Computed values

Task: estimate the rev-vdW-DF2 result for MoO2Cl2(ads) → MoO2Cl(ads) + Cl(ads) on Si-terminated Mo3Si(110), CH3-precovered at 7.4 nm⁻² (supercell area of 1.35 nm²) (remark: the layer has a lower arrangement that the search missed; the saddle has no imaginary mode on a rigid slab; the surface itself rearranges; the layer rearranges into a higher form than its reference, and a lower one may exist).
Answer: molybdenum-chlorine distance in the activated complex (bond being broken) 3.81 Å, net Bader charge on the adsorbate in the activated complex -2.97 e and zero-point energy correction to the forward activation energy -0.01 eV